monoclinic As4NiPd3TiZr2 [Pm, no. 6] by r2SCAN -> resistivity times mean free path along worst axis 134 ×10⁻¹⁶ Ω m²
monoclinic intermetallic MnPd3Cu [C2/c, no. 15] by r2SCAN -> resistivity times mean free path along worst axis 26.1 ×10⁻¹⁶ Ω m²
tetragonal intermetallic SrHfTiIr2 [I-4m2, no. 119] by r2SCAN -> resistivity times mean free path along worst axis 26.3 ×10⁻¹⁶ Ω m²
hexagonal intermetallic YScPt4Ga2 [P-6m2, no. 187] by r2SCAN -> resistivity times mean free path along worst axis 22.0 ×10⁻¹⁶ Ω m²
Y5PtZn4 [P4/mmm] by r2SCAN -> resistivity times mean free path along worst axis 20.8 ×10⁻¹⁶ Ω m²
monoclinic rubidium chromium tin oxide (RbCr2SnO8) [C2/m, no. 12] by r²SCAN+U -> resistivity times mean free path along worst axis 780 ×10⁻¹⁶ Ω m², spin polarisation of current 100 %
Y2Ni3AlGe4 [P-4m2] by r2SCAN -> resistivity times mean free path along worst axis 31.3 ×10⁻¹⁶ Ω m²
hexagonal intermetallic YIr3Al2 [P6/mmm, no. 191] by r2SCAN -> resistivity times mean free path along worst axis 30.2 ×10⁻¹⁶ Ω m²
SnVSe2 [P63/mmc] by r2SCAN -> resistivity times mean free path along worst axis 49.6 ×10⁻¹⁶ Ω m²
orthorhombic intermetallic Pd5Zn [Cmmm, no. 65] by r2SCAN -> resistivity times mean free path along worst axis 12.4 ×10⁻¹⁶ Ω m², spin polarisation of current 10 %
ScCoP [Pnma] by r2SCAN -> resistivity times mean free path along worst axis 45.7 ×10⁻¹⁶ Ω m², spin polarisation of current 20 %
Hf4Ru5Ga [P4/mmm] by r2SCAN -> resistivity times mean free path along worst axis 34.8 ×10⁻¹⁶ Ω m²
monoclinic copper zinc fluoride (CuZn2F8) [C2/m, no. 12] by r2SCAN -> resistivity times mean free path along worst axis 643 ×10⁻¹⁶ Ω m², spin polarisation of current 100 %
orthorhombic intermetallic LaAuCd2 [Cmcm, no. 63] by r2SCAN -> resistivity times mean free path along worst axis 23.4 ×10⁻¹⁶ Ω m²
IrPt3Zn4 [P4/mmm] by r2SCAN -> resistivity times mean free path along worst axis 10.6 ×10⁻¹⁶ Ω m²
tetragonal bismuth scandium niobium oxide (BiScNbO6) [P42nm, no. 102] by r2SCAN -> resistivity times mean free path along worst axis 101 ×10⁻¹⁶ Ω m²